Simulation summary

K$_2$MgZnF$_6$ (space group Fm$\bar{3}$m)
functional: r²SCAN
average surface energy of the equilibrium crystal shape: 0.61 J m⁻²
surface area fraction of the dominant form on the equilibrium crystal shape: 77 %
Wulff shape flatness: 1
degree of elongation of the equilibrium particle shape: 1
formation energy of a 5 nm nanoparticle: -3.138 eV atom⁻¹